DFT results

When ZrNbSe4 (P2/m) (-1.5% uniaxial strain along [001]) is calculated with rev-vdW-DF2, the density of states within about 0.2 eV of the Fermi energy is 0.446 states/eV per atom, the strain energy Es is 1.911 meV/atom and the uniaxial stress (tension positive) is -1.657 GPa.
We ran GGA-PBEsol on Be2PbS3 (P-3m1) and found that its E_f is -0.48 eV atom⁻¹.